First-principles data

r2SCAN+rVV10 with HSE06 band edges run on RbLuO2(0001) (R-3m)/AlInP2(100) (P-4m2) [zincblende (110)] finished: valence offset (film less substrate) = 0.93 eV, conduction offset (film less substrate) = 3.91 eV
r2SCAN+rVV10 run on CoSi(110) (P213)/Gd2O3(110) (Ia-3) interface finished: shortest distance across = 1.68 Å, interface dipole = 2.93 eV
r2SCAN+rVV10 with dielectric-dependent hybrid r2SCAN band edges run on MgGeP2(110) (I-42d)/AgGaSe2(110) (I-42d), lattice match 2 (remark: this method missed its lab check) finished: valence offset (film less substrate) = -0.02 eV, conduction offset (film less substrate) = 0.64 eV
DFT (r2SCAN) run on PtGa2 on SiGe(110) finished: interface energy = 0.69 J/m²